First-principles data

We ran SevenNet-l3i5 (machine-learned potential) on lithium scandium oxide (No. 166) and found that its formation enthalpy is -2.97 eV per atom. We ran SCAN on TiNb5N6 (Cmmm) (remark: doubtful: it includes the strain energy of another functional's geometry) and found that its formation enthalpy is -1.28 eV per atom. We ran PBEsol on Y2Sc2Al3N7 (No. 166) (remark: doubtful: it includes the strain energy of another functional's geometry) and found that its formation enthalpy is -1.55 eV per atom. When TiMo3CN3 (P3m1) is calculated with PBEsol, the formation enthalpy is -0.83 eV per atom. When Li2CrFeO4 (No. 119) is calculated with PBE, the formation enthalpy is -1.77 eV per atom. When HgZn5S3Se3 (No. 156) is calculated with MACE-MPA-0 (machine-learned potential), the formation enthalpy is -0.64 eV per atom. When PbTi2HfO6 (No. 123) is calculated with r²SCAN+rVV10 (remark: doubtful: it includes the strain energy of another functional's geometry), the formation enthalpy is -2.58 eV per atom. When YCdInO4 (No. 160) is calculated with LDA, the formation enthalpy is -2.30 eV per atom.